First-principles data

formula	space group	system	functional	remark	result
GaAl7N8	Cm	Li on Al's site, an ordered alloy, on the 2a site with 4 N neighbours at a mean 1.90 Å	r²SCAN	this charge state isn't settled	Bader charge of the Li atom in charge state +4 0.86 e
orthorhombic Sb2Se3	-	Li_Sb defect, 4c site, 6-fold coordinated by selenium, average site–Se distance 2.95 Å	r2SCAN+rVV10	-	Bader charge of the Li atom in charge state 0 0.90 e; Bader charge of the Li atom in charge state -2 0.90 e